First-principles data

ErOH (F-43m, No. 216) by PBEsol → formation energy -2.15 eV/atom